Calculated properties

We ran r²SCAN on monoclinic calcium iridium gallium oxide Ca2IrGaO6 (C2/m, No. 12) and found that its atomic volume is 11.4 Å3/atom.

When monoclinic PdGeS2Se (C2/m, No. 12) (+1.5% biaxial strain in the (010) plane) is calculated with MN12-SX, the computed minimum direct band gap is 2.053 eV.

When tetragonal Zn4SeSTe2 (I-4, No. 82) is calculated with SevenNet-l3i5 (machine-learned potential), the lowest optical phonon frequency at Γ (imaginary shown as negative) is 57.99 cm^-1.

We ran GGA-PBEsol on Mg2Y6N (Fm-3m) (-0.8% biaxial strain in the (001) plane) and found that its atomic volume is 25.5 Å3/atom.